r2SCAN gives MgZn3S3Te (Amm2) an E_f of -1.02 eV/atom. HSE06 gives Cd4SSe2Te (R3m) (-2% biaxial strain in the (10-10) plane) a volume of 29.0 Å3/atom. optB88-vdW gives Pd8CuAu (Cmmm) a density of electronic states g(E) within roughly 0.4 eV on either side of the Fermi level of 1.409 states/eV per atom. PBEsol predicts that orthorhombic ordered Hf0.5Ti0.5GeO4 (Cmmm, #65) (remark: doubtful: two programs disagree under PBEsol) has an average κL at 300 K of 12.34 W/(m K) and a mean κ_lat of the monoisotopic crystal at T = 300 K of 12.46 W/(m K). PET-MAD-S 1.6 (machine-learned potential) predicts that rhombohedral YCuSe2 (R-3m, #166) has a minimum optical phonon frequency ω_min at the Γ point (imaginary modes negative) of 59.82 1/cm. r2SCAN gives rhombohedral SrIrGe2 (R-3m, #166) (remark: without LO-TO splitting) a maximum zone-center phonon frequency (no LO-TO splitting) of 200 1/cm. PET-OMat-S (machine-learned potential) predicts that Na2LaBiTe4 (P2/m) has a volume of 34.5 Å3/atom. r2SCAN gives trigonal ordered In0.5Al0.5P0.5As0.5 (P3m1, #156) (+3% [1-100]/[0001] shear strain) a computed E_gap of 1.37 eV. r2SCAN predicts that trigonal Pb2LaS3 (P-3m1, #164) (remark: without LO-TO splitting) has a maximum zone-center phonon frequency (no LO-TO splitting) of 216 1/cm. PBEsol gives rhombohedral Mo2Si3C5 (R3m, #160) (+1% biaxial strain parallel to (0001)) a density of electronic states g(E) within roughly 0.2 eV on either side of the Fermi level of 0.360 states/eV per atom, an E(ε) − E(0) of 3.099 meV atom⁻¹ and a mean in-plane stress σ∥ (positive = tensile) of 4.252 GPa. vdW-DF3-opt2 gives tetragonal Si5CGe4 (I-4m2, #119) (remark: doubtful: it includes the strain energy of another functional's geometry) an E_f of 0.20 eV/atom. PBEsol gives AuIrS2 (R-3m) (-1% uniaxial strain along [0001]) an E(ε) − E(0) of 1.499 meV atom⁻¹ and a uniaxial stress (tension positive) of -2.526 GPa.